First-principles data

binary-encounter-Bethe (BEB) theory on Hartree-Fock orbitals with an ωB97M-V threshold predicts that gaseous MgCl(OMe) (name: chloro(methoxo)magnesium) (remark: this method missed its lab check) has a peak total electron-impact ionization cross section of 10.5 Å².
binary-encounter-Bethe (BEB) theory on G0W0 levels//ωB97X-D3(BJ) predicts that gaseous TiF4(CO) (name: carbonyltetrafluorotitanium) (remark: not checked against measurements) has a peak total electron-impact ionization cross section of 10.5 Å² and an electron energy at the peak of the ionization cross section of 114 eV.
binary-encounter-Bethe (BEB) theory on Hartree-Fock orbitals with an ωB97M-V threshold gives gaseous SbO2Cl (name: chlorodioxoantimony) (remark: this method missed its lab check) a peak total electron-impact ionization cross section of 8.82 Å².
binary-encounter-Bethe (BEB) theory on G0W0 levels//ωB97X-D3(BJ) predicts that gaseous MgH(iPr) (name: hydrido(isopropyl)magnesium) (remark: this method missed its lab check) has a peak total electron-impact ionization cross section of 13.1 Å².
binary-encounter-Bethe (BEB) theory on Hartree-Fock orbitals with an ωB97M-V threshold predicts that gaseous SnF2Br2 (name: dibromodifluorotin) (remark: this method missed its lab check) has a peak total electron-impact ionization cross section of 11.4 Å².
binary-encounter-Bethe (BEB) theory on G0W0 levels//ωB97X-D3(BJ) predicts that gaseous Cu(acac)(NCMe) (name: (acetonitrile)(acetylacetonato)copper) (remark: not checked against measurements) has a peak total electron-impact ionization cross section of 28.0 Å² and an electron energy at the peak of the ionization cross section of 84 eV.
binary-encounter-Bethe (BEB) theory on G0W0 levels//ωB97X-D3(BJ) gives gaseous WH3 (name: tungsten trihydride) (remark: not checked against measurements) a peak total electron-impact ionization cross section of 7.99 Å² and an electron energy at the peak of the ionization cross section of 60 eV.
binary-encounter-Bethe (BEB) theory on G0W0 levels//ωB97X-D3(BJ) gives gaseous OsOF2 (name: difluorooxoosmium) (remark: not checked against measurements) a peak total electron-impact ionization cross section of 8.98 Å² and an electron energy at the peak of the ionization cross section of 98 eV.
binary-encounter-Bethe (BEB) theory on G0W0 levels//ωB97X-D3(BJ) predicts that gaseous HfCp2Br (name: bromobis(cyclopentadienyl)hafnium) (remark: not checked against measurements) has a peak total electron-impact ionization cross section of 34.0 Å² and an electron energy at the peak of the ionization cross section of 66 eV.
binary-encounter-Bethe (BEB) theory on G0W0 levels//ωB97X-D3(BJ) predicts that gaseous AlCl2(OPh) (name: dichloro(phenoxo)aluminium) (remark: this method missed its lab check) has a peak total electron-impact ionization cross section of 24.2 Å².
binary-encounter-Bethe (BEB) theory on Hartree-Fock orbitals with an ωB97M-V threshold gives gaseous Pd(OH)(dmap) (name: (1-dimethylamino-2-propoxo)(hydroxo)palladium) (remark: not checked against measurements) a peak total electron-impact ionization cross section of 22.9 Å² and an electron energy at the peak of the ionization cross section of 85 eV.
binary-encounter-Bethe (BEB) theory on G0W0 levels//ωB97X-D3(BJ) predicts that gaseous AlCl(NH2)2 (name: diamidochloroaluminium) (remark: this method missed its lab check) has a peak total electron-impact ionization cross section of 11.8 Å².
binary-encounter-Bethe (BEB) theory on G0W0 levels//ωB97X-D3(BJ) gives gaseous Sn(NMe2)4 (name: tetrakis(dimethylamido)tin (TDMASn)) (remark: this method missed its lab check) a peak total electron-impact ionization cross section of 39.1 Å².
binary-encounter-Bethe (BEB) theory on Hartree-Fock orbitals with an ωB97M-V threshold predicts that gaseous SnMe3(CH2tBu) (name: trimethyl(neopentyl)tin) (remark: this method missed its lab check) has a peak total electron-impact ionization cross section of 26.0 Å².
binary-encounter-Bethe (BEB) theory on G0W0 levels//ωB97X-D3(BJ) gives gaseous GaMe3(OMe2) (name: (dimethyl ether)trimethylgallium) (remark: this method missed its lab check) a peak total electron-impact ionization cross section of 21.3 Å².
binary-encounter-Bethe (BEB) theory on Hartree-Fock orbitals with an ωB97M-V threshold gives gaseous GeCl3(NMe2) (name: trichloro(dimethylamino)germane) (remark: this method missed its lab check) a peak total electron-impact ionization cross section of 18.9 Å².
binary-encounter-Bethe (BEB) theory on G0W0 levels//ωB97X-D3(BJ) predicts that gaseous HfCl3(Me-amd) (name: trichloro(N,N'-dimethylacetamidinato)hafnium) (remark: not checked against measurements) has a peak total electron-impact ionization cross section of 29.6 Å² and an electron energy at the peak of the ionization cross section of 72 eV.
binary-encounter-Bethe (BEB) theory on G0W0 levels//ωB97X-D3(BJ) predicts that gaseous SnH2(OMe) (name: dihydrido(methoxo)tin) (remark: this method missed its lab check) has a peak total electron-impact ionization cross section of 9.93 Å².
binary-encounter-Bethe (BEB) theory on G0W0 levels//ωB97X-D3(BJ) predicts that gaseous SiH3(vinyl) (name: vinylsilane) (remark: this method missed its lab check) has a peak total electron-impact ionization cross section of 9.68 Å².
binary-encounter-Bethe (BEB) theory on Hartree-Fock orbitals with an ωB97M-V threshold gives gaseous Ge(dmae)2 (name: bis(2-dimethylaminoethoxo)germanium) (remark: this method missed its lab check) a peak total electron-impact ionization cross section of 31.5 Å².
binary-encounter-Bethe (BEB) theory on Hartree-Fock orbitals with an ωB97M-V threshold predicts that gaseous SnHMe (name: hydrido(methyl)tin) (remark: this method missed its lab check) has a peak total electron-impact ionization cross section of 8.24 Å².
binary-encounter-Bethe (BEB) theory on Hartree-Fock orbitals with an ωB97M-V threshold gives gaseous ZnEt(OiPr) (name: ethyl(isopropoxo)zinc) (remark: this method missed its lab check) a peak total electron-impact ionization cross section of 17.6 Å².
binary-encounter-Bethe (BEB) theory on Hartree-Fock orbitals with an ωB97M-V threshold gives gaseous AlH(OiPr) (name: hydrido(isopropoxo)aluminium) (remark: this method missed its lab check) a peak total electron-impact ionization cross section of 12.8 Å².
binary-encounter-Bethe (BEB) theory on G0W0 levels//ωB97X-D3(BJ) gives gaseous Ir(PMe3) (name: (trimethylphosphine)iridium) (remark: not checked against measurements) a peak total electron-impact ionization cross section of 24.0 Å² and an electron energy at the peak of the ionization cross section of 64 eV.